tetragonal Zr5Ni3 (No. 115) by r2SCAN -> electronic density of states near the Fermi level (within about 0.4 eV) 0.915 states/eV per atom
hexagonal TiIr3 (No. 194), Mo(Ti), 1/6 substitution by HSE12s -> electronic density of states near the Fermi level (within about 0.4 eV) 0.461 states/eV per atom
LaPd2Ge (Pnma), Cd substituting for Pd, 1 in 16 by PBEsol -> electronic density of states near the Fermi level (within about 0.4 eV) 0.454 states/eV per atom
rhombohedral PtPd2Ge4 (No. 166) by r2SCAN -> electronic density of states near the Fermi level (within about 0.4 eV) 0.337 states/eV per atom
tetragonal CrMn2Ni (No. 123) by PBEsol (remark: doubtful) -> electronic density of states near the Fermi level (within about 0.4 eV) 1.034 states/eV per atom, largest local spin magnetic moment μ_spin 2.474 μB
tetragonal ScHf2Pt9 (No. 123), Va(Hf)^0, supercell size: 24 atoms by PBEsol -> electronic density of states near the Fermi level (within about 0.4 eV) 0.620 states/eV per atom
Hf4C3S (P63/mmc), neutral C vacancy (site 1 of 2), 48-atom cell by r²SCAN+SOC -> electronic density of states near the Fermi level (within about 0.4 eV) 0.265 states/eV per atom
orthorhombic AuAg2 (No. 71) by r²SCAN+SOC -> electronic density of states near the Fermi level (within about 0.4 eV) 0.266 states/eV per atom
A15 Ta3Pt by HSE06 -> electronic density of states near the Fermi level (within about 0.4 eV) 0.808 states/eV per atom
HfMoFe4 (F-43m) by optB88-vdW -> electronic density of states near the Fermi level (within about 0.4 eV) 1.497 states/eV per atom, electron spin polarization in an energy window around E_F 0.36 %, largest local spin magnetic moment μ_spin 1.614 μB
Ni3InSnSe2 (R-3m) by r²SCAN-L -> electronic density of states near the Fermi level (within about 0.4 eV) 0.519 states/eV per atom
TiVRh2 (P4/mmm) by PBEsol -> electronic density of states near the Fermi level (within about 0.4 eV) 1.246 states/eV per atom, energy of mixing ΔE_mix (reference states: TiRh and VRh, both in space group P4/mmm) 43.60 meV/atom
tetragonal Y5Bi4S (No. 87) by r2SCAN -> electronic density of states near the Fermi level (within about 0.4 eV) 0.256 states/eV per atom
tetragonal Ba2GeBi5 (No. 107) by GAM -> electronic density of states near the Fermi level (within about 0.4 eV) 0.517 states/eV per atom
B2 MnPd (No. 221) by SCAN (remark: not the ground state) -> electronic density of states near the Fermi level (within about 0.4 eV) 0.424 states/eV per atom, electron spin polarization in an energy window around E_F -32.04 %, largest local spin magnetic moment μ_spin 4.152 μB; vs lab value: MnPd (P4/mmm): ordered moment 4.4 μB (for Mn, neutron diffraction)
hexagonal MoVS2Se2 (No. 187), Mo(Se)^0, supercell size: 24 atoms by r2SCAN (remark: doubtful) -> electronic density of states near the Fermi level (within about 0.4 eV) 0.376 states/eV per atom, electron spin polarization in an energy window around E_F 6.41 %, total spin magnetic moment of the cell 3.786 μB, largest local spin magnetic moment μ_spin 2.230 μB